Compound, Space group, Method, Mean atomic volume [Å^3/atom]
SrCu3Ge4O12, "Im-3, cubic", MACE-MPA-0 (machine-learned potential), 10.1